First-principles data

Task: estimate the PBEsol+D3(BJ)-ATM result for zinc-blende HgSe [F4̄3m] (+2.4% (111) biaxial strain).
Answer: E_strained − E_unstrained 8.502 meV atom⁻¹ and mean in-plane stress (negative in compression) 2.046 GPa

Task: estimate the MACE-MPA-0 (machine-learned potential) result for Sn₂Si₅Ge [P3m1] (-0.5% strain applied along the [112̄0] axis).
Answer: E_strained − E_unstrained 0.170 meV atom⁻¹ and σ_uniaxial (tensile > 0) -0.438 GPa

Task: estimate the DFT-PBE result for Cu₂ZnSnS₄ [I4̄] (+1.6% strain applied along the [001] axis).
Answer: E_strained − E_unstrained 0.776 meV atom⁻¹ and σ_uniaxial (tensile > 0) 0.810 GPa

Q: What does DFT-PBEsol give for ReO3-type WO₃ (uniaxial [001] strain of +1.6%, laterally clamped)?
A: The E_strained − E_unstrained is 6.502 meV atom⁻¹ and the σ_uniaxial (tensile > 0) is 9.630 GPa.

Q: What does DFT (LDA) give for PbO [Pmn2₁] (+0.75% (010) biaxial strain) (remark: doubtful)?
A: The E_strained − E_unstrained is 0.961 meV atom⁻¹ and the mean in-plane stress (negative in compression) is 1.196 GPa.

Q: What does DFT-r2SCAN give for GeSiO₄ [P2] (-1.5% strain applied along the [001] axis)?
A: The E_strained − E_unstrained is 0.582 meV atom⁻¹ and the σ_uniaxial (tensile > 0) is -0.955 GPa.

Task: estimate the PBE+D3(BJ) result for strontiofluorite (SrF₂) (+0.8% (110) biaxial strain).
Answer: E_strained − E_unstrained 0.914 meV atom⁻¹ and mean in-plane stress (negative in compression) 1.082 GPa

Q: What does DFT-PBE give for rock-salt SrTe [Fm3̄m] (uniaxial [111] strain of +2%, laterally clamped)?
A: The E_strained − E_unstrained is 2.306 meV atom⁻¹ and the σ_uniaxial (tensile > 0) is 1.022 GPa.

Q: What does DFT-PBE give for In6PtGe2O9 [Fm-3m] (+1.5% biaxial strain in the (001) plane, other dimensions held)?
A: The E_strained − E_unstrained is 4.444 meV atom⁻¹ and the mean in-plane stress (negative in compression) is 3.566 GPa.

Task: estimate the MACE-MPA-0 (machine-learned potential) result for InCu₇O₄ [P2/m] (+2% strain applied along the [001] axis).
Answer: E_strained − E_unstrained 0.562 meV atom⁻¹ and σ_uniaxial (tensile > 0) 0.650 GPa

Task: estimate the DFT-PBE result for LiCuAg₆O₄ [C2] (-1% (010) biaxial strain) (remark: doubtful: the cells may differ in a second way, such as a distortion that only some of them made, so their differences needn't come from the stated change).
Answer: E_strained − E_unstrained -1.294 meV atom⁻¹ and mean in-plane stress (negative in compression) -0.156 GPa

Task: estimate the GFN1-xTB (tight binding) result for SiGe [Cm] (+2.4% (001) biaxial strain).
Answer: E_strained − E_unstrained 10.65 meV atom⁻¹ and mean in-plane stress (negative in compression) 2.991 GPa